formula, space group, case, theory, remark, result
Al2As6GaIn3, "C222, no. 21", -, DFT-HSE06, -, calculated Eg 1.20 eV
GaInMgO4, "R3m, no. 160", "+1.6% biaxial strain in the (0001) plane, other dimensions held", DFT-PBEsol, doubtful, reciprocal of the direction-averaged inverse hole effective mass 2.988 m0